First-principles data

When the V_Ga–Mn_Ga center in gallium(III) nitride (charge -3, spin 2, about Cs symmetry, nucleus: Mn with 4 N at 1.83 to 2.07 Å, part of the defect and with the most spin) is calculated with PBEsol on HSE06 geometries (remark: transition-metal guests' couplings missed their lab check; may be spin-contaminated; the orbital term is left out, and may be large), the isotropic ⁵⁵Mn HFC a_iso is -78.1 MHz and the uniaxial hyperfine parameter b of manganese-55 (defined by A∥ = a + 2b) is -21.6 MHz.

When Mn_Ti in antiferrodistortive STO (charge -1, spin 2, about C1 symmetry, nucleus: Mn with 6 O at 1.92 to 2.10 Å, part of the defect and with the most spin) is calculated with DD-PBE0 on HSE06 geometries (remark: transition-metal guests' couplings missed their lab check; some of the distortion may be the host's own; the orbital term is left out, and may be large), the isotropic ⁵⁵Mn HFC a_iso is -128 MHz and the uniaxial hyperfine parameter b of manganese-55 (defined by A∥ = a + 2b) is 31.6 MHz.